DFT (r2SCAN) run on B-type Tb₂Si₂O₇ finished: ⟨V_Bader⟩(Tb) = 13.6 Å^3, ⟨V_Bader⟩(Si) = 2.8 Å^3, ⟨V_Bader⟩(O) = 14.2 Å^3
DFT (r2SCAN) run on NbO2 [P21/c] finished: plasma energy ħω_p = 0.61 eV, rms band velocity at the Fermi level = 1.73 ×10⁵ m/s, λ × ρ0 = 250 ×10⁻¹⁶ Ω m², plasma frequency along the direction where it is lowest = 0.20 eV, maximum plasma frequency = 0.98 eV, ρλ product along the best axis = 101 ×10⁻¹⁶ Ω m²
r2SCAN+rVV10 run on Rb4CaU3S12 [Im-3m] finished: average volume per atom = 27.8 Å^3/atom
DFT (r2SCAN) run on Tc₂Al [I4/mmm, no. 139] finished: ⟨V_Bader⟩(Tc) = 17.8 Å^3, ⟨V_Bader⟩(Al) = 6.1 Å^3
r2SCAN+U run on MnAsO₄ [Cmmm, no. 65] finished: principal EFG component Vzz at the Mn site = -1.47 ×10²¹ V/m², ηQ(Mn) = 0.15, absolute value of the nuclear quadrupole coupling constant of manganese = 11.7 MHz, max. NQR freq. (Mn) = 3.51 MHz, principal EFG component Vzz at the As site = -3.86 ×10²¹ V/m², ηQ(As) = 0.17
hybrid DFT (HSE06) run on Na₃Th(CO₃)₄ [R32, no. 155] finished: theoretical smallest direct band-gap energy Eg,dir = 2.06 eV, theoretical band gap including spin-orbit coupling = 2.04 eV
r2SCAN+rVV10 run on CsHgBr₃ [P3₁21, no. 152] finished: in-plane electron effective mass m*ab = 0.54 m_0, electron effective mass along c = 0.45 m_0
DFT (r2SCAN) run on HfIr₂Zn [Fm3̄m, no. 225] finished: ε1 at 633 nm = -7.8, imaginary dielectric function ε2(633 nm) = 27
DFT (r2SCAN) run on MnCoCuGa [F4̄3m, no. 216] finished: magnetization = 1.24 T, degree of spin polarisation at the Fermi energy = -19 %
DFT (r2SCAN) run on La4IrSn3 [Pmm2] finished: CIELAB lightness L* = 72, a* = 2, CIELAB yellow-blue coordinate b* = -1, CIELAB chroma C* = 2
r2SCAN+rVV10 run on CaYbAsBr [R3m, no. 160] finished: ⟨V_Bader⟩(Ca) = 14.5 Å^3, ⟨V_Bader⟩(Yb) = 17.8 Å^3, ⟨V_Bader⟩(As) = 38.1 Å^3, ⟨V_Bader⟩(Br) = 36.8 Å^3
DFT (r2SCAN) run on V₅W₄Mn [P4/mmm, no. 123] finished: mean net atomic charge of V from Bader analysis = 0.71 e, mean net atomic charge of W from Bader analysis = -0.77 e, mean net atomic charge of Mn from Bader analysis = -0.46 e
r2SCAN+rVV10 shifted to the HSE06 gap run on C₇H₇MgNO₆ [C2/c, no. 15] finished: direct-transition absorption onset at α = 1 × 10⁴ cm⁻¹ = 5.01 eV, theoretical absorption edge offset above Eg = 0.10 eV, direct-transition absorption onset at α = 10 × 10⁴ cm⁻¹ = 5.15 eV, α_direct at λ = 589 nm = 0.00 per μm, ideal solar cell efficiency for a 0.5 μm thick absorber with direct absorption only = 0.0 %
DFT (r2SCAN) run on V3W2Ru [P4/mmm] finished: V-3d N(EF) per eV per V atom = 0.53, W-5d N(EF) per eV per W atom = 0.40, Ru-4d N(EF) per eV per Ru atom = 0.34
DFT (r2SCAN) run on YPd6Sn [P4/mmm] finished: ε1 at 633 nm = 1.1, imaginary dielectric function ε2(633 nm) = 29
r2SCAN+SOC run on K₂As₂Se₃S [P1, no. 1] finished: valence-band spin splitting = 49 meV, SOC-induced conduction-band spin splitting = 13 meV
r2SCAN+U+rVV10 run on Ga₂VI₈ [C2/m, no. 12] finished: heat of formation = -0.60 eV per atom
DFT (r2SCAN) run on Ca₂C₂I [P1̄, no. 2] finished: CIELAB lightness L* = 40, a* = 1, CIELAB yellow-blue coordinate b* = -2, CIELAB chroma C* = 2
DFT (r2SCAN) run on YPd₄Zn₃ [R3̄m, no. 166] finished: average volume per atom = 16.0 Å^3/atom
r2SCAN shifted to the HSE06 gap run on Eu₃RuO₇ [Cmcm, no. 63] finished: refractive index for 589 nm light polarised parallel to the a-axis = 2.78, n (E ∥ b, λ = 589 nm) = 2.72, refractive index at 589 nm for light polarized along c = 2.64
DFT (r2SCAN) run on Mg₂B [R3m, no. 160] finished: number of electrons per f.u. not assigned to any atom = 0.11
r2SCAN+rVV10 run on ZnScInTe₃ [Cmcm, no. 63] finished: bulk modulus K = 30 GPa
DFT (r2SCAN) run on GdFe₆Ga₆ [Immm, no. 71] finished: principal EFG component Vzz at the Gd site = -7.51 ×10²¹ V/m², ηQ(Gd) = 0.08, absolute value of the nuclear quadrupole coupling constant of gadolinium = 230 MHz, max. NQR freq. (Gd) = 115 MHz
DFT (r2SCAN) run on Na5Eu4Si4O16F [I-4] finished: in-plane electron effective mass m*ab = 25 m_0, electron effective mass along c = 38 m_0
DFT (r2SCAN) run on ZrTaGa [Ima2, no. 46] finished: free-carrier plasma energy without interband screening = 3.13 eV, minimum principal-axis bare plasma energy ħω_p,min = 2.69 eV, lowest plasmon excitation energy = 17.73 eV, solar absorptance of an opaque sample = 44 %, visible light transmission (VLT) through a 10 nm film = 23 %, width of the energy range where the principal components of Re ε differ in sign = 0.00 eV
DFT (r2SCAN) run on ScCu₃Ge₂ [C2/m, no. 12] finished: n(Ge 4p) per atom summed over filled states = 3.4, occupied Ge 4p band centre relative to EF = -3.65 eV
r2SCAN+rVV10 shifted to the HSE06 gap run on C₇H₃NO₄Zn [Pna2₁, no. 33] finished: long-wavelength limit of the optical refractive index n∞ = 1.74, ε∞ = 3.04, n(589 nm) = 1.78, optical birefringence (λ → ∞) = 0.202, optical birefringence at 589 nm = 0.226, Abbe number = 29
DFT (r2SCAN) run on NiRuGaAl [F4̄3m, no. 216] finished: absorptive part of the interband relative permittivity at 3 eV = 12, absorptive part of the interband relative permittivity at 5 eV = 6.4
r2SCAN+rVV10 run on NpHTeI [R3m, no. 160] finished: ⟨V_Bader⟩(Np) = 20.0 Å^3, ⟨V_Bader⟩(H) = 7.0 Å^3, ⟨V_Bader⟩(Te) = 39.2 Å^3, ⟨V_Bader⟩(I) = 39.0 Å^3
r2SCAN+rVV10 run on C₁₂H₁₅Cl₂CoN₄O [P1̄, no. 2] finished: n(Co 3d) per atom summed over filled states = 7.4, occupied Co 3d band center relative to the valence band maximum = -1.14 eV, n(C 2p) per atom summed over filled states = 2.8, occupied C 2p band center relative to the valence band maximum = -5.01 eV, n(O 2p) per atom summed over filled states = 5.0, occupied O 2p band center relative to the valence band maximum = -3.21 eV
DFT (r2SCAN) run on Pd₃Sn₂Ge [P2₁/m, no. 11] finished: mean net atomic charge of Pd from Bader analysis = -0.51 e, mean net atomic charge of Sn from Bader analysis = 0.58 e, mean net atomic charge of Ge from Bader analysis = 0.38 e
DFT (r2SCAN) run on Pr₃(BO₃)₂Cl₃ [P6₃/m, no. 176] finished: E(VB) − E(VB−1) = 0.00 eV